Calculated properties

CuFeSb, thin (11-20)-oriented layer, ~8 Å thick, outermost Cu replaced by Au | HSE06 | net magnetic moment μ: 1.01 μB per atom
ZrTiVSe6 in Cm | r2SCAN+D3(BJ)-ATM | net magnetic moment μ: 0.14 μB per atom
V2Fe4Ni5Pt in I4mm | r2SCAN | net magnetic moment μ: 1.14 μB per atom
LiVTiSe4(010) in Cm, 6.9 Å thick | LDA | net magnetic moment μ: 0.21 μB per atom
Cu4MnTe3Se in Cm | r2SCAN | net magnetic moment μ: 0.39 μB per atom
Co2Ni3 in C2/m | r2SCAN+rVV10 | net magnetic moment μ: 1.18 μB per atom
RuCo3Ni3 in R3m, (11-20) surface, 3.8 Å film | PBEsol | net magnetic moment μ: 1.08 μB per atom
Fe2Co3Pt3Ni4 in P-1 | HSE06 | net magnetic moment μ: 1.40 μB per atom
Sc4Ru3Fe(100) in I4/mmm, 11.2 Å thick | r2SCAN | net magnetic moment μ: 0.40 μB per atom
MnFe7(100) in Cmmm, 4.2 Å thick | PBEsol (remark: doubtful) | net magnetic moment μ: 2.54 μB per atom
CrCoIr2 in P4/mmm | r2SCAN (remark: doubtful) | net magnetic moment μ: 0.05 μB per atom
BaCoO2(10-10) in P3121, 11.5 Å thick | GAM | net magnetic moment μ: 0.75 μB per atom